Simulation summary

Q: What does r²SCAN give for the (210) surface of TaNiGe (Pnma) (no spin)?
A: The electron work function is 4.6 eV.

Task: estimate the r²SCAN result for the (010) surface of CuBSeS (Cc).
Answer: surface energy γ 0.3 J m-2

Task: estimate the r2SCAN+rVV10 result for the (3 3 1) facet of Sc2IrAg (Fm-3m).
Answer: surface energy γ 1.7 J m-2

Q: What does HSE06 give for Sc3Ga5O12 (Ia-3d)?
A: The static dielectric constant is 23.

Q: What does r²SCAN give for the (10-11) surface of ThFe3Al2 (P6/mmm)?
A: The surface energy γ is 1.8 J m-2.

Q: What does r²SCAN give for Pr2MgPd2 (P4/mbm)?
A: The rigidity modulus is 25 GPa and the tensile modulus is 66 GPa.

Task: estimate the PBEsol result for the (0 0 1) facet of Hf4AlC2 (Cmcm).
Answer: surface energy γ 2.1 J m-2

Task: estimate the r²SCAN result for the (1 1 0) facet of α-ThSi2-type LaSi2 (I4_1/amd).
Answer: electron work function 3.5 eV